Task: estimate the PBE result for In2Ga5As7 in P1.
Answer: lattice constant a 4.160 Å, b lattice parameter 9.305 Å and c-axis lattice parameter 10.19 Å

Q: What does MACE-MPA-0 (machine-learned potential) give for the (11-20) ZrNbN2 surface in P-6m2 (4.6 Å thick layer)?
A: The surface formation energy is 2.20 J m⁻².

Task: estimate the r2SCAN result for the (001) surface of Ag2CO3 in P21/m (14.8 Å film).
Answer: surface formation energy 0.53 J m⁻²

Q: What does WC give for Au2P3 in C2/m?
A: The theoretical occupied-unoccupied gap is 0.000 eV.